DFT results

| crystal | symmetry | system | theory | remark | result |
|---|---|---|---|---|---|
| ZnMn2SnO6 | R3 | spins alternating (0001) planes | PBEsol+U | - | total magnetic moment per atom 0.20 μB per atom |
| Mn2NiGe | P4/mmm, #123 | - | DFT-PBEsol | - | bulk modulus 172 GPa |
| NaZrPO5 | C2/c | +2.4% biaxial strain in the (001) plane | hybrid DFT (HSE06) | - | calculated smallest valence-to-conduction band gap at the same k-point 5.889 eV; median ħω of optical transitions 11.85 eV |
| ordered Cd2Se0.5S0.5Po | Ama2, #40 | - | PET-MAD-S 1.6 (machine-learned potential) | - | bulk modulus 43 GPa |
| Ni3Al5 | Cmmm, #65 | - | DFT-PBEsol | - | electronic density of states near the Fermi level (within about 0.4 eV) 0.311 states/eV per atom |
| TeSe3O8 | Pm | +1% uniaxial strain along [010] | PET-OMAD-S+D3(BJ) (machine-learned potential) | - | E(ε) − E(0) 0.535 meV/atom; uniaxial tensile stress (negative in compression) 1.231 GPa |
| Hf4C3O | R-3m, #166 | in the Ti4C3O lattice | hybrid DFT (HSE06) | - | calculated energy band gap 0.00 eV |
| NaSrHgBi | F-43m | -1.5% biaxial strain in the (001) plane | DFT-PBEsol | doubtful: the gap is so narrow that the bands may be inverted | hole conductivity effective mass (directional harmonic mean) 0.151 m_0 |
| FeIrNiGa | F-43m, #216 | - | RPA@PBEsol | doubtful: it includes the strain energy of another functional's geometry | formation enthalpy -0.30 eV/atom |
| dibismuth tetroxide | I4_1/amd, #141 | - | DFT (r2SCAN) | - | electronic density of states near the Fermi level (within about 0.2 eV) 0.255 states/eV per atom |
| Ag2CuIn3 | P3m1, #156 | - | DFT (r2SCAN) | - | atomic volume 20.1 Å³ per atom |
| KYIn2Cl6 | R3, #146 | ordered, space group R3, 40% unlike pairs | hybrid DFT (HSE06) | doubtful: it relaxed to a cell whose proportions differ from the given one's by over 8% | energy difference ΔE with respect to the R3 arrangement having 100% dissimilar-atom pairs 5.422 meV/atom |
| In2BiS4 | Imma | +3% uniaxial strain along [010] | DFT-PBEsol | - | E(ε) − E(0) 2.054 meV/atom; uniaxial tensile stress (negative in compression) 0.750 GPa |
| trilithium tantalate | Pmn2_1, #31 | under an applied pressure of 2.5 GPa | GLLB-SC | - | electron effective mass 1.21 m_0 |
| MgWSe4 | P2/c, #13 | - | PET-OMat-S (machine-learned potential) | - | atomic volume 24.2 Å³ per atom |
| C17H15PO4 | P1, #1 | - | r2SCAN+D3(BJ) | - | calculated smallest valence-to-conduction band gap at the same k-point 3.160 eV |
| C5H8O3S2 | P2_1/c, #14 | under an applied pressure of 1 GPa | DD-r2SCANH | - | calculated smallest valence-to-conduction band gap at the same k-point 5.837 eV |
| NaMg4PAs2 | P4/mmm, #123 | - | hybrid DFT (HSE06) | - | formation enthalpy -0.66 eV/atom |
| Zr5Mo2 | I4/mmm, #139 | in the Nb5Mo2 lattice | DFT-PBEsol | - | electronic density of states near the Fermi level (within about 0.2 eV) 1.282 states/eV per atom |
| Pd4In3 | R-3, #148 | [1-100] axis strained uniaxially by +2.25% | DFT-PBEsol | - | calculated energy band gap 0.00 eV |
| C6H9N3Te2 | P2_1, #4 | - | HSE06+D3 | - | calculated energy band gap 1.97 eV |
| MgIn2 | I4/mmm, #139 | - | DFT-PBEsol | - | electronic density of states near the Fermi level (within about 0.2 eV) 0.418 states/eV per atom; average Fermi velocity 11.23 10⁵ m/s; Hill shear modulus 8.67 GPa; VRH Young's modulus 24.44 GPa; elastic constant C11 60.63 GPa; elastic constant C12 34.64 GPa |
| BaRu2AsP | I4mm, #107 | - | hybrid DFT (HSE06) | - | calculated energy band gap 0.00 eV |
| Nb2Rh2InSb | I-42d, #122 | - | DFT (LDA) | doubtful: the gap is so narrow that the bands may be inverted | electron effective mass 0.18 m_0 |
| Zr2TiPd2Si3 | Cmc2_1, #36 | - | r2SCAN+rVV10 | - | electronic density of states near the Fermi level (within about 0.4 eV) 0.457 states/eV per atom |
| SrSiCl6 | Fm-3m, #225 | - | PBEsol+D3 | doubtful | hole conductivity effective mass (directional harmonic mean) 2.210 m_0 |
| Ti3Pd2PtIn3 | P-62m, #189 | [0001] axis strained uniaxially by +2.4% | DFT (r2SCAN) | doubtful | spin polarization near EF 24.12 %; E(ε) − E(0) 3.529 meV/atom |
| CsSrBi | P4/nmm, #129 | under an applied pressure of 3 GPa | hybrid DFT (HSE06) | - | atomic volume 43.6 Å³ per atom |
| VCu7 | Fm-3m, #225 | - | DFT (r2SCAN) | - | electronic density of states near the Fermi level (within about 0.2 eV) 0.435 states/eV per atom; spin polarization near EF -3.11 %; maximum local spin moment 2.285 Bohr magnetons |
| CsScCdCl6 | P312, #149 | - | MACE-MPA-0 (machine-learned potential) | - | atomic volume 35.1 Å³ per atom |
| Hf3ZrS8 | R-3m | +1.2% uniaxial strain along [1-100] | SCAN0 | doubtful: the step to a band edge, which was taken from another method's bands, may not hold here | calculated energy band gap 2.67 eV |
| Rh2MnIn | P4/mmm, #123 | - | DFT (r2SCAN) | - | polycrystalline longitudinal elastic wave velocity vl 5.299 km s⁻¹; transverse sound velocity vt of the polycrystalline aggregate 2.872 km s⁻¹; ΘD (elastic) 384.1 K |